r2SCAN+rVV10 predicts that the (111) face of AlLiC (space group F-43m) (remark: may be polar) has a surface energy of 2.1 J/m².
DFT-r2SCAN gives GaAsO₃ (space group Pnma) a mass density of 6.02 g/cm^3 and a cohesive energy of 4.34 eV atom⁻¹.
DFT-r2SCAN gives the (112) face of SnCeRbSe₄ (space group P4/nbm) a surface energy of 0.3 J/m².
QSGW predicts that AgKGeF₆ (space group P312) has a theoretical bandgap of 9.4 eV.
DFT-r2SCAN predicts that Ba12Pd23B (space group P3m1) (species: H2 O2) has an exothermicity of the H₂ uptake reaction of 1.13 eV per molecule, a first-step H₂ uptake by mass of 0.04 %, an exothermicity of the O₂ uptake reaction of 9.95 eV per molecule and a first-step O₂ uptake by mass of 0.7 %.
DFT-HSE06 predicts that Ga3SbCl6 (space group P21) has a theoretical minimum direct band gap of 3.99 eV.
DFT-r2SCAN predicts that NiMg₂Sc (space group Cmcm) has an average volume per atom of 20 Å³/atom.
DFT-r2SCAN predicts that Ni₄ZrScLa₂ (space group Pmm2) has a formation energy of -0.3 eV atom⁻¹.